DFT results

| Formula | Space group | Functional | Net magnetic moment [μB per atom] |
|---|---|---|---|
| Pt3CdO6 | Cmmm | HSE | 0.0 |